We ran r²SCAN on Fe2GaGe in Fm-3m and found that its density ρ is 9.150 g/cm3, its mean nearest-neighbour (NN) spacing is 2.465 angstrom, its unit-cell edge length a is 5.692 angstrom and its avg. NN distance at the Fe site (8 neighbors) is 2.465 angstrom.

When Gd3Pd2Rh4In3 in Imm2 is calculated with GGA-PBEsol, the density ρ is 10.94 g/cm3, the mean nearest-neighbour (NN) spacing is 2.857 angstrom, the unit-cell edge length a is 4.754 angstrom, the lattice parameter b is 14.28 angstrom, the c is 6.445 angstrom and the avg. distance from Pd to its 8 NNs is 2.880 angstrom.

When TiSSe in Pnma is calculated with r²SCAN, the density ρ is 4.039 g/cm3, the mean nearest-neighbour (NN) spacing is 2.463 angstrom, the unit-cell edge length a is 11.83 angstrom, the lattice parameter b is 3.509 angstrom, the c is 6.292 angstrom and the avg. NN distance at the Ti site (7 neighbors) is 2.649 angstrom.

We ran r²SCAN on TiPtCuIn in F-43m and found that its density ρ is 11.06 g/cm3, its mean nearest-neighbour (NN) spacing is 2.738 angstrom, its unit-cell edge length a is 6.324 angstrom and its avg. NN distance at the Pt site (8 neighbors) is 2.738 angstrom.

We ran GGA-PBEsol on K3P in P63/mmc and found that its density ρ is 1.796 g/cm3, its mean nearest-neighbour (NN) spacing is 3.269 angstrom, its unit-cell edge length a is 5.635 angstrom, its c is 9.968 angstrom and its mean first-shell distance at the K site is 3.578 angstrom. As measured, it has a = 5.69 Å (hexagonal).

When Ta2NbN3 in Amm2 is calculated with r²SCAN, the density ρ is 12.73 g/cm3, the mean nearest-neighbour (NN) spacing is 2.219 angstrom, the unit-cell edge length a is 2.882 angstrom, the lattice parameter b is 2.942 angstrom, the c is 15.29 angstrom and the avg. NN distance at the Nb site (6 neighbors) is 2.240 angstrom.

We ran r²SCAN on HfCuIn in P63mc and found that its density ρ is 10.64 g/cm3, its mean nearest-neighbour (NN) spacing is 2.666 angstrom, its unit-cell edge length a is 4.392 angstrom, its c is 6.666 angstrom and its avg. NN distance at the In site (10 neighbors) is 2.876 angstrom.

We ran r2SCAN+D3(BJ) on ScBr2Cl in P1 and found that its density ρ is 3.449 g/cm3, its mean nearest-neighbour (NN) spacing is 2.568 angstrom, its unit-cell edge length a is 6.521 angstrom, its lattice parameter b is 6.582 angstrom, its c is 7.260 angstrom and its avg. distance from Br to its 2 NNs is 2.642 angstrom.

When InHBr in Immm is calculated with GGA-PBEsol, the density ρ is 4.156 g/cm3, the mean nearest-neighbour (NN) spacing is 2.238 angstrom, the unit-cell edge length a is 4.333 angstrom, the lattice parameter b is 4.705 angstrom and the avg. NN distance at the In site (9 neighbors) is 3.185 angstrom.

When Ba4Sr2ZrO8 in I4/mmm is calculated with r²SCAN, the density ρ is 5.273 g/cm3, the mean nearest-neighbour (NN) spacing is 2.415 angstrom, the unit-cell edge length a is 7.502 angstrom, the c is 10.56 angstrom, the avg. distance from Sr to its 6 NNs is 2.677 angstrom and the avg. distance from Ba to its 6 NNs is 2.680 angstrom.

We ran HSE on MnPtBr6 in R-3 (remark: doubtful: two programs disagree under PBEsol) and found that its density ρ is 5.630 g/cm3.

We ran r²SCAN on HgTlGaSnBr4 in Cm and found that its density ρ is 5.832 g/cm3, its mean nearest-neighbour (NN) spacing is 3.002 angstrom, its unit-cell edge length a is 13.68 angstrom, its lattice parameter b is 4.389 angstrom, its c is 9.420 angstrom and its β (conventional cell) is 113.2 deg.

We ran r²SCAN on RuCuP in F-43m and found that its density ρ is 8.081 g/cm3, its mean nearest-neighbour (NN) spacing is 2.355 angstrom, its unit-cell edge length a is 5.438 angstrom and its avg. NN distance at the Cu site (4 neighbors) is 2.355 angstrom.

When NaYOsH6 in F-43m is calculated with r²SCAN, the density ρ is 5.895 g/cm3, the mean nearest-neighbour (NN) spacing is 1.880 angstrom, the unit-cell edge length a is 7.029 angstrom and the avg. NN distance at the Y site (12 neighbors) is 2.485 angstrom.

We ran r²SCAN on InB4As5 in Imm2 and found that its density ρ is 5.513 g/cm3, its mean nearest-neighbour (NN) spacing is 2.137 angstrom, its unit-cell edge length a is 3.519 angstrom, its lattice parameter b is 17.98 angstrom, its c is 5.070 angstrom and its avg. distance from B to its 4 NNs is 2.118 angstrom.

We ran r²SCAN on PdAl2Se4 in P-42m and found that its density ρ is 4.653 g/cm3, its mean nearest-neighbour (NN) spacing is 2.416 angstrom, its unit-cell edge length a is 5.273 angstrom, its c is 6.113 angstrom and its avg. NN distance at the Pd site (4 neighbors) is 2.511 angstrom.

We ran r²SCAN on Cd3Hg2Se3Te2 in Cm and found that its density ρ is 6.498 g/cm3, its mean nearest-neighbour (NN) spacing is 2.695 angstrom, its unit-cell edge length a is 23.20 angstrom, its lattice parameter b is 4.473 angstrom, its c is 6.295 angstrom and its β (conventional cell) is 105.7 deg.

We ran GGA-PBEsol on calcium metaantimonate (CaSb2O6) in C2/m and found that its density ρ is 4.985 g/cm3, its mean nearest-neighbour (NN) spacing is 1.990 angstrom, its unit-cell edge length a is 10.09 angstrom, its lattice parameter b is 3.935 angstrom, its c is 7.309 angstrom and its β (conventional cell) is 119.4 deg.

We ran r²SCAN on AuBO2 in Cc and found that its density ρ is 6.920 g/cm3, its mean nearest-neighbour (NN) spacing is 1.537 angstrom, its c is 4.429 angstrom, its β (conventional cell) is 93.39 deg and its avg. NN distance at the Au site (2 neighbors) is 2.059 angstrom.

We ran r²SCAN on RbCa2TaO5 in Immm and found that its density ρ is 5.348 g/cm3, its mean nearest-neighbour (NN) spacing is 2.174 angstrom, its unit-cell edge length a is 3.988 angstrom, its lattice parameter b is 6.070 angstrom, its c is 10.94 angstrom and its avg. NN distance at the Ca site (7 neighbors) is 2.482 angstrom.

We ran r²SCAN on Na2BiInS4 in P2/m and found that its density ρ is 4.591 g/cm3, its mean nearest-neighbour (NN) spacing is 2.753 angstrom, its unit-cell edge length a is 6.843 angstrom, its lattice parameter b is 3.931 angstrom, its c is 7.070 angstrom and its β (conventional cell) is 108.7 deg.

We ran r²SCAN on Zr2AgCu in P4/mmm and found that its density ρ is 8.014 g/cm3, its mean nearest-neighbour (NN) spacing is 2.867 angstrom, its unit-cell edge length a is 2.993 angstrom, its c is 8.184 angstrom and its avg. NN distance at the Cu site (12 neighbors) is 2.881 angstrom.

We ran r²SCAN on Cs2RbTlCl4 in I4/mmm and found that its density ρ is 3.710 g/cm3, its mean nearest-neighbour (NN) spacing is 3.356 angstrom, its unit-cell edge length a is 6.785 angstrom, its c is 13.56 angstrom, its avg. distance from Rb to its 6 NNs is 3.423 angstrom and its avg. distance from Cs to its 6 NNs is 3.393 angstrom.

When indium antimonide (InSb) in I41/amd is calculated with r²SCAN, the density ρ is 7.209 g/cm3, the mean nearest-neighbour (NN) spacing is 3.293 angstrom, the unit-cell edge length a is 5.159 angstrom, the c is 8.191 angstrom and the avg. NN distance at the Sb site (12 neighbors) is 3.411 angstrom. As measured, InSb (F-43m) has a density of 5.77 g/cm³ (300 K).

When CuPt4Al5 in P4/m is calculated with r²SCAN, the density ρ is 11.50 g/cm3, the mean nearest-neighbour (NN) spacing is 2.616 angstrom, the unit-cell edge length a is 6.658 angstrom, the c is 3.188 angstrom and the avg. NN distance at the Cu site (14 neighbors) is 2.791 angstrom.

We ran r²SCAN on Au3TaTe4 in P-43m and found that its density ρ is 8.569 g/cm3, its mean nearest-neighbour (NN) spacing is 2.716 angstrom, its unit-cell edge length a is 6.287 angstrom and its avg. NN distance at the Au site (4 neighbors) is 2.720 angstrom.

We ran GGA-PBEsol on Sr2Cu3Al in Cm and found that its density ρ is 5.197 g/cm3, its mean nearest-neighbour (NN) spacing is 2.735 angstrom, its unit-cell edge length a is 10.28 angstrom, its lattice parameter b is 4.478 angstrom, its c is 7.384 angstrom and its β (conventional cell) is 132.4 deg.

When L12 CrPt3 (under biaxial strain of +1.5% in the (001) plane) is calculated with r²SCAN, the density ρ is 17.67 g/cm3, the mean nearest-neighbour (NN) spacing is 2.752 angstrom, the minimum first-shell distance around Cr is 2.752 angstrom, the distance from chromium to the furthest atom in its first coordination sphere is 2.796 angstrom and the strain component in the direction normal to (001) is -1.720 %.

When BeHgZnS3 in P3m1 is calculated with r²SCAN, the density ρ is 5.215 g/cm3, the mean nearest-neighbour (NN) spacing is 2.244 angstrom, the unit-cell edge length a is 3.775 angstrom, the c is 9.577 angstrom and the avg. NN distance at the Be site (4 neighbors) is 2.216 angstrom.

We ran r²SCAN on Hg2Zn2Se3Te in R3m and found that its density ρ is 6.753 g/cm3, its mean nearest-neighbour (NN) spacing is 2.572 angstrom, its unit-cell edge length a is 4.264 angstrom, its c is 41.99 angstrom and its avg. NN distance at the Hg site (4 neighbors) is 2.657 angstrom.

When Sb3Al2P3As2 in Imm2 is calculated with r²SCAN, the density ρ is 4.213 g/cm3, the mean nearest-neighbour (NN) spacing is 2.539 angstrom, the unit-cell edge length a is 3.910 angstrom, the lattice parameter b is 3.954 angstrom, the c is 33.76 angstrom and the avg. NN distance at the Sb site (4 neighbors) is 2.738 angstrom.

When WAs in P4/nmm is calculated with r²SCAN, the density ρ is 13.67 g/cm3, the mean nearest-neighbour (NN) spacing is 2.562 angstrom, the unit-cell edge length a is 3.271 angstrom, the c is 5.874 angstrom and the avg. NN distance at the As site (14 neighbors) is 2.922 angstrom.